Calculated properties

P(CH3)3 adsorbed on Al-terminated θ-CuAl2(001)
functional: r2SCAN+rVV10//rev-vdW-DF2
remark: the same calculation in rev-vdW-DF2 missed its lab check
adsorption energy, with more negative values meaning stronger binding: -1.32 eV
formation energy taking CH$_4$(g), PH$_3$(g) and H$_2$(g) as reference states: 0.18 eV

HF adsorbed on silanol-terminated α-cristobalite SiO$_2$(101), 4.9 single (non-geminal) silanols per nm², coverage 0.61 per nm², intact
functional: RPA+rSE@PBEsol//r2SCAN+rVV10
remark: not checked against measurements
E$_{ad}$ (negative values indicate attraction to the surface): -0.65 eV

CF$_4$ on fluorinated alpha-Al$_2$O$_3$(0001) with 15.3 bridge-bonded F per nm², coverage 0.73 per nm², intact
functional: rev-vdW-DF2//r2SCAN+rVV10
remark: not checked against measurements
E$_{ad}$ (negative values indicate attraction to the surface): -0.14 eV

HI on clean Cu(111), coverage 1.14 per nm², intact
functional: RPBE
remark: the same calculation in r2SCAN+rVV10 missed its lab check; at best metastable, as a reacted form is lower in r2SCAN+rVV10
E$_{ad}$ (negative values indicate attraction to the surface): -0.02 eV

HCOOH adsorbed on a freestanding MoS$_2$ monolayer with one S vacancy per 16 top-layer S sites, coverage 0.72 per nm², intact
functional: ωB97M-V//r2SCAN+rVV10
remark: not checked against measurements
E$_{ad}$ (negative values indicate attraction to the surface): -0.34 eV

MoOF$_4$* on Mo(110)
functional: optB88-vdW//rev-vdW-DF2
remark: the same calculation in rev-vdW-DF2 missed its lab check
adsorption energy, with more negative values meaning stronger binding: -3.70 eV
formation energy referenced to solid Mo and gas-phase HF, H$_2$O and H$_2$: -5.35 eV

ZnF$_2$* on Ru(0001)
functional: RPBE//rev-vdW-DF2
remark: the same calculation in rev-vdW-DF2 missed its lab check
adsorption energy, with more negative values meaning stronger binding: -0.94 eV
E$_{form}$ (ref. Zn(s), HF(g), H$_2$(g)): -0.78 eV

CO* on Ir(211)
functional: optB88-vdW//rev-vdW-DF2
remark: the same calculation in rev-vdW-DF2 missed its lab check
adsorption energy, with more negative values meaning stronger binding: -2.40 eV
formation energy taking CH$_4$(g), H$_2$O(g) and H$_2$(g) as reference states: 0.23 eV